- substitutional Ga at a top-layer Si site of Co/Si-terminated CoSi(100): RPBE on rescaled rev-vdW-DF2 geometries (remark: the same calculation in rev-vdW-DF2 missed its lab check on pure metals) seg. energy (ref. like site at depth 4.4 Å, negative favors this site) -0.47 eV